## HCl adsorbed on TiN(111), with a full layer of O in the places of the next N, coverage 1.08 per nm², intact
rev-vdW-DF2 results
remark: not checked against measurements; an idealized termination
adsorption energy E_ads (negative = exothermic): -0.17 eV

## gas-phase reaction AlMe2(OiPr) + NH3 → AlMe(NH2)(OiPr) + CH4
r²SCAN-D4//PBE0-D3(BJ) results
remark: not checked against measurements
ΔH_rxn at 298 K: -94.4 kJ/mol

## amorphous InGaZnO_x (In/Ga/Zn molar ratio 2/1/2), Zn atom (bonded to 4 O; 3.73 Å from the defect) at an O vacancy holding one H (charge +1; as H on metal; the missing O was bonded to 3 In and 1 Ga; nearest metals Ga at 1.8 Å, In at 2.4 Å, In at 2.5 Å, In at 2.5 Å and Ga at 3.6 Å)
LAK on r²SCAN geometries results
remark: such values missed their lab check; a learned potential made the glass
⁶⁷Zn NQCC (C_Q): 18.8 MHz

## amorphous oxide of In and Ga in the atomic ratio 2:1, Ga atom (neighbours O at 1.83, 1.84 and 1.86 Å; nearest metal Ga at 3.20 Å; 1.77 Å from the defect) with the most spin in its sphere at an O vacancy (charge +1; the missing O was bonded to 1 In and 2 Ga; nearest metals Ga at 1.8 Å, Ga at 2.1 Å, In at 2.3 Å, In at 3.1 Å and In at 3.5 Å)
LAK on r²SCAN geometries results
remark: not checked against measurements; a learned potential made the glass; it may ionize in a larger cell; the isotropic part lacks core polarization; this form is never the stable one in HSE06
isotropic average Tr(A)/3 of the ⁶⁹Ga hyperfine tensor: 1579 MHz
⁶⁹Ga principal HFCC (smallest in magnitude): 1516 MHz
gallium-69 principal hyperfine parameter A of intermediate magnitude: 1518 MHz
principal ⁶⁹Ga hyperfine coupling constant of largest magnitude: 1704 MHz

## gaseous ZnMeF, name: fluoro(methyl)zinc
PBE0-D3(BJ)//ωB97X-D3(BJ) results
remark: not checked against measurements
adiabatic ionization energy: 10.61 eV

## amorphous Si3N4 with 4.3 F and 4.3 NH per nm², etch step (*N)SiF3 + H2O(g) → *NH + SiF3(OH)(g) (H2O breaking the last Si-N back bond; once the site has reacted with 2 HF), at the Si that starts bonded to F at 1.57, F at 1.57, F at 1.58 and N at 1.68 Å, whose 1.68 Å bond breaks, 1.16 nm² cell
HSE06-D3(BJ)//r²SCAN+rVV10 results
remark: r2SCAN+rVV10 missed its lab check on barriers; a higher saddle may lie on the way; its edge-sharing tetrahedra may be unusually reactive; one patch of a glass that a learned potential made; one site of one small amorphous model; the reference surface relaxed to a lower form; the surface is metastable, as it has a lower form
Ea (from the adsorbed state): 1.40 eV
TS energy relative to isolated reactants: 0.74 eV
reverse barrier height measured from the adsorbed product state: 1.13 eV

## reactant complex of the gas-phase ligand exchange MoH2Cp2 + BCl3 → MoHCp2Cl + BHCl2, singlet
r²SCAN-D4//ωB97X-D3(BJ) results
remark: not checked against measurements
H − H(separated reactants) at 298 K: -39.2 kJ/mol

## OH adsorbed on hydroxylated monoclinic HfO2(-111), with 2.3 terminal OH and 2.3 bridging OH per nm², coverage 0.76 per nm², intact
rev-vdW-DF2//r²SCAN+rVV10 results
remark: not checked against measurements
adsorption energy E_ads (negative = exothermic): -1.81 eV

## gas-phase ion-pair formation e⁻ + Ru(C4H6)(CO)3 → Ru(CO)3⁻ + 1,3-C4H6⁺ + e⁻, ligand: butadiene
PBE0-D3(BJ)//ωB97X-D3(BJ) results
remark: not checked against measurements
thermochemical threshold at 0 K: 9.62 eV

## amorphous InGaZnO4 of low density (5.24 g/cm³), In atom (bonded to 6 O; 3.39 Å from the defect) at an O vacancy holding one H (charge -1; as H on metal; the missing O was bonded to 2 Ga and 1 Zn; nearest metals Ga at 1.4 Å, Ga at 1.4 Å, Zn at 1.9 Å, Ga at 3.8 Å and In at 3.8 Å)
LAK on r²SCAN geometries results
remark: such values missed their lab check, which had only other elements; a learned potential made the glass; metals trap two of the electrons, and in HSE06 such forms are almost never as stable as charge +1
¹¹⁵In C_Q: -128 MHz

## adsorbate-free CoSi₂(111) cut to expose an intact Si-Co-Si sandwich layer, C atom (in C6H16NSi; bonded to 3 H and C; one of 4 alike) of reacted SiH3(NiPr2) (split into C6H16NSi (on Co and Si) and H (on Co and Si)), coverage 0.91 per nm²
r²SCAN ΔSCF on r²SCAN+rVV10 geometries results
remark: not checked against measurements; other products may be lower
binding-energy shift ΔEB of the C 1s level from that of C bound to 3 H and one C in gaseous SiH₃(NiPr₂) after addition of the adsorbate-free surface's work function φ: -0.71 eV
carbon 1s binding energy shift excluding final-state relaxation (measured from C with 3 H and one C as bonded neighbours in SiH₃(NiPr₂) vapour, aligned to the vacuum level by adding the adsorbate-free work function): 1.20 eV
final-state contribution to the C 1s core-level shift relative to C bonded to 3 H and C in gas-phase SiH₃(NiPr₂) after adding the work function of the adsorbate-free surface: -1.91 eV

## OH-terminated Si(111) (one OH per surface Si atom), band of the bend of OH bonded to Si (mixed with the motion of the slab's own bonds; 9 modes per cell), 1.2 nm² cell
GGA-PBEsol results
remark: not checked against measurements; an idealized termination; rough, from few k-points
infrared intensity per cell, sum of the two in-plane polarizations: 790 km/mol

## T′-La2PdO4 (I4/mmm), r2SCAN structure
PBEsol + Boltzmann transport with a constant relaxation time results
remark: the same calculation in r2SCAN missed its lab check on Hall coefficients for a constant mean free path; it has a gap, or nearly one, in some functional, so may be no metal; the mean Hall coefficient's sign depends on the scattering that is assumed; may not be converged; so anisotropic that a polycrystal's value can lie far from the mean; numerically unsure, as it hardly conducts in one direction
295 K ordinary Hall coeff. (low field, B along a, − for electrons, + for holes): 1.82 ×10⁻¹⁰ m³/C
normal Hall coefficient at 295 K in a weak magnetic field parallel to c (negative for n-type conduction): -16.0 ×10⁻¹⁰ m³/C
directional mean of the ordinary Hall coefficient for ωcτ ≪ 1 at 295 K (RH < 0 for electrons): -4.13 ×10⁻¹⁰ m³/C

## the asymmetric 91° grain boundary (9 -1 2)/(0 1 -5) in C11b WSi2
r²SCAN + Landauer transport results
remark: this method missed its lab check on pure metals' clean boundaries; a lower structure may exist; sensitive to the cell, as the crystal has few channels
RA: 13.3 fΩ m²
electron reflection coefficient R (mean), (9 1̄ 2) side incidence: 62.8 %
electron reflection coefficient R (mean), (0 1 5̄) side incidence: 68.1 %
specific Landauer conductance (per unit area): 0.04911 ×10¹⁵ S/m²

## bcc Nb, manganese-vacancy complex (Mn_Nb–v_Nb), in the lowest form on its migration path
r²SCAN results
on-site magnetic moment of the solute: 3.3 μB
defect-induced change in total magnetic moment: 2.4 μB

## bare Mo(110) surface relative to amorphous SiO₂ with 4.1 OH nm⁻², initial uptake of trimethylindium after the inhibitor aniline (100 Pa; a layer with a one-molecule gap in each cell wherever it stays), precursor at 10 Pa
transition-state theory on r²SCAN+rVV10 (no better than guessing on published processes) results
remark: this method missed its lab check on sticking probabilities; first steps on ideal surfaces, not a film's selectivity; one patch of a glass that a learned potential made; the slab has a lower form; this approach missed its lab check on selectivity; uptake on Mo(110) may be too high
orders of magnitude by which uptake on Mo(110) is faster than on SiO₂ at 150 °C: 0.0
orders of magnitude by which uptake on Mo(110) is faster than on SiO₂ at 250 °C: 0.1
orders of magnitude by which uptake on Mo(110) is faster than on SiO₂ at 350 °C: 0.4